## rhombohedral rubidium germanium iodide [R3m], +1.5% (10-10) biaxial strain
DFT-PBEsol results
remark: doubtful: the k-mesh, or the interpolation on it, may be too coarse
average nearest-neighbour interatomic distance: 3.062 Å
shortest I–neighbor distance in the first coordination shell: 2.816 Å
distance from I to its farthest first-shell neighbor: 3.049 Å

## monoclinic Ti2P2As3Cl3 [Cm]
DFT (LDA) results
formation energy per atom: -0.69 eV/atom

## trigonal Nb3Hf3C4 [P3m1]
DFT (r2SCAN) results
average volume per atom: 14.3 Å³ per atom

## Mo2SeTe3, two-dimensional (2D) nanosheet
HSE06@PBE results
theoretical band gap E_g: 1.57 eV

## Cu6InSn [P4/mmm], on the lattice of Ag6InSn
BLYP results
remark: doubtful
density of electronic states g(E) within roughly 0.2 eV on either side of the Fermi level: 0.412 states/eV per atom

## trigonal In5GaP3As3 [P3m1]
rSCAN results
theoretical smallest valence-to-conduction band gap at the same k-point: 0.349 eV

## hexagonal CdSe (cadmium selenide) [P-6m2]
PBE+D3(BJ) results
calculated density: 6.792 g/cm^3
average nearest-neighbour interatomic distance: 2.866 Å
cell parameter a: 3.917 Å
cell length c: 3.521 Å
shortest interatomic distance involving Cd: 2.866 Å
experimental value: CdSe (P63mc): density 5.66 g/cm³

## Ba2BiSbO6 [Fm-3m], +2.4% biaxial strain in the (001) plane
PBEsol+D3 results
average electron effective mass: 0.29 m_0